compound  system  functional  lowest Hirshfeld spin population on one trifluorophosphine ligand  highest Hirshfeld spin population on one trifluorophosphine ligand
gaseous RhH(PF3)3⁺  doublet, cation of: hydridotris(trifluorophosphine)rhodium  ωB97X-D3(BJ)  0.01  0.02